First-principles data

Q: What does HSE give for Pb3CdZn2O6(OH)6 (space group P21/c)?
A: The calculated band gap E_g is 1.71 eV.

Q: What does r²SCAN+rVV10 give for CaBiO(PO4) (space group P21/c)?
A: The formation energy per atom is -2.54 eV atom⁻¹.

Task: estimate the r²SCAN result for the Sm3YS4(100) surface (space group #221).
Answer: surface energy 0.66 J/m²

Task: estimate the r²SCAN+rVV10 result for LiTl2CuSiTe4 (space group P1).
Answer: net magnetic moment μ 0.00 Bohr magnetons per atom

Task: estimate the r²SCAN result for ZnAl2Se4 (space group #74).
Answer: compression modulus 59 GPa
When ZnAl2Se4 (defect chalcopyrite, I-4) is measured, the bulk modulus is 43.7 GPa (second-order Birch-Murnaghan fit, high-pressure X-ray diffraction).

Task: estimate the r²SCAN result for Ti2ReO6 (space group #136).
Answer: formation energy per atom -2.66 eV atom⁻¹

Q: What does HSE give for Ca2AsI (space group R-3m)?
A: The net magnetic moment μ is 0.00 Bohr magnetons per atom.

Task: estimate the HSE result for Li2MnNb2O5 (space group #160).
Answer: calculated band gap E_g 1.81 eV

Q: What does r²SCAN give for Ni6MnFe2Si3O16 (space group R3m)?
A: The cell volume per atom is 9.7 Å3/atom.

Task: estimate the r²SCAN+rVV10 result for the CaAuAs(11-24) surface (space group #194).
Answer: surface energy 0.89 J/m²

Task: estimate the GGA-PBEsol result for the LiV4TlC42S8(0001) surface (space group #143).
Answer: surface energy 0.01 J/m²

Task: estimate the r²SCAN result for YIn2N3 (space group #58).
Answer: formation energy per atom -0.50 eV atom⁻¹

Q: What does r²SCAN give for TiV2In (space group Fm-3m)?
A: The modulus of rigidity (G) is 36 GPa and the E-modulus is 97 GPa.

Q: What does r²SCAN+rVV10 give for the SnS6(001) surface (space group #2)?
A: The E_vac − E_VBM is 6.27 eV.

Task: estimate the r²SCAN+rVV10 result for CuMgGe3N5 (space group #4).
Answer: net magnetic moment μ 0.00 Bohr magnetons per atom

Task: estimate the r²SCAN result for cubic SrHfO3 (space group #221).
Answer: net magnetic moment μ 0.00 Bohr magnetons per atom

Q: What does r²SCAN give for KTcO(AsO4) (space group #2)?
A: The net magnetic moment μ is 0.00 Bohr magnetons per atom.

Task: estimate the r²SCAN+rVV10 result for Ag6Au2Te3S (space group #155).
Answer: modulus of rigidity (G) 14 GPa and E-modulus 38 GPa

Q: What does r²SCAN give for BiCuO3 (space group #161)?
A: The compression modulus is 127 GPa.

Task: estimate the GGA-PBEsol result for the (10-14) surface of La2Ru3Ge (space group R-3m).
Answer: surface energy 1.49 J/m²

Q: What does r²SCAN+U give for MgPO4 (space group #12) (spin polarisation off)?
A: The cell volume per atom is 12.0 Å3/atom.

Task: estimate the r²SCAN result for K2LiAlH6 (space group #225).
Answer: formation energy per atom -0.36 eV atom⁻¹

Q: What does r²SCAN+U give for Li2MnVO4F (space group Pnma) (element: Li)?
A: The avg. E_bind per Li atom is 4.25 eV, the average potential vs. Li metal for complete Li removal is 4.25 V, the volume expansion on Li insertion, relative to the empty host is 9.2 %, the energy above the convex hull of competing phases for the host emptied of all lithium is 181 meV per atom and the gravimetric energy density as a cathode for Li-ion batteries is 1123 Wh/kg.

Task: estimate the r²SCAN+U+rVV10 result for Mg2GeSiO6 (space group #142) (spin polarisation off).
Answer: density ρ 4.10 g/cm^3